Calculated properties

With r2SCAN+D4, we obtain for Sb2OS2 (space group P4/nmm) a density of 5.39 g/cm³ and an energy above competing phases of 75 meV/atom. Experiment gives Sb2OS2 (kermesite, P-1) a density of 4.68 g/cm³ (specific gravity).
Calculations on Ag24 Pt1 Sn7 (space group Imm2) with r²SCAN yield a density of 10.12 g/cm³, an energy above competing phases of 59 meV/atom, a cohesive energy of 3.03 eV/atom and a states at Fermi level of 0.26 per eV per atom.
With r²SCAN, we obtain for V12O29 (space group C2/m) a density of 3.59 g/cm³, an energy above competing phases of 28 meV/atom, a cohesive energy of 5.85 eV/atom and a states at Fermi level of 0.12 per eV per atom.
Calculations on GeTe2 (space group I4/mcm) with r2SCAN+rVV10 yield a density of 6.55 g/cm³, an energy above competing phases of 194 meV/atom, a cohesive energy of 2.88 eV/atom and a states at Fermi level of 0.17 per eV per atom.